D03 AlCu3 (pressurized to 20 GPa) was studied in DFT (r2SCAN), where its computed VBM–CBM gap equals 0.0 eV.